Simulation summary

tetragonal ZnBeO2 (I-42d, No. 122); r2SCAN meta-GGA; E_form: -2.26 eV atom⁻¹
YPd2Sb (Fm-3m); r2SCAN meta-GGA; E_form: -0.89 eV atom⁻¹
monoclinic Sc5HfTi2N8 (P2/m, No. 10); r2SCAN meta-GGA; E_form: -2.11 eV atom⁻¹
hexagonal HfTi2B6 (P6/mmm, No. 191); r2SCAN+rVV10; E_form: -1.11 eV atom⁻¹
PtAg4 (I4/m); r2SCAN meta-GGA; E_form: -0.02 eV atom⁻¹
trigonal CaY2S3 (P-3m1, No. 164); r2SCAN meta-GGA; E_form: -2.33 eV atom⁻¹
LaSnBi (Cmcm); r2SCAN meta-GGA; E_form: -0.84 eV atom⁻¹
monoclinic Co2Mn5O8 (P2_1, No. 4); r2SCAN+U; E_form: -1.64 eV atom⁻¹
hexagonal YZrN2 (P6_3/mmc, No. 194); r2SCAN+rVV10; E_form: -1.97 eV atom⁻¹
tetragonal CaBeGe (I4_1md, No. 109); r2SCAN meta-GGA; E_form: -0.43 eV atom⁻¹
tetragonal Bi4Ta6Nb12O13 (P4/mmm, No. 123); r2SCAN meta-GGA; E_form: -1.59 eV atom⁻¹
tetragonal Pd2Cu3 (I4/mmm, No. 139); r2SCAN meta-GGA; E_form: -0.11 eV atom⁻¹
rhombohedral AlSbO3 (R-3, No. 148); r2SCAN meta-GGA; E_form: -2.38 eV atom⁻¹
monoclinic K3Bi2V3O12 (C2/c, No. 15); r2SCAN meta-GGA; E_form: -2.29 eV atom⁻¹
w-InN; HSE06 hybrid DFT; E_form: 0.07 eV atom⁻¹ [measured: formation enthalpy -4.8 kcal/mol (298 K)]
rhombohedral InAs2Se2 (R-3m, No. 166); rev-vdW-DF2; E_form: -0.21 eV atom⁻¹
tetragonal LiAl2AsSe2 (I-4m2, No. 119); r2SCAN+rVV10; E_form: -1.02 eV atom⁻¹
tetragonal MgGeWO6 (P4_2nm, No. 102); r2SCAN+U; E_form: -2.30 eV atom⁻¹
orthorhombic La2Au6Cd (Fmmm, No. 69), NSP calculation; r2SCAN meta-GGA; E_form: -0.66 eV atom⁻¹
AsP7 (P3m1); HSE06 hybrid DFT; E_form: 0.03 eV atom⁻¹
monoclinic BiS2 (C2/m, No. 12); r2SCAN+rVV10; E_form: -0.33 eV atom⁻¹
monoclinic YAsO3 (P2_1/m, No. 11); r2SCAN+rVV10; E_form: -2.64 eV atom⁻¹
cubic DyRhZn2 (Fm-3m, No. 225); DFT (PBEsol); E_form: -0.40 eV atom⁻¹
monoclinic Co2(TeO3)Cl2 (P2_1/m, No. 11); r2SCAN+U+rVV10; E_form: -1.18 eV atom⁻¹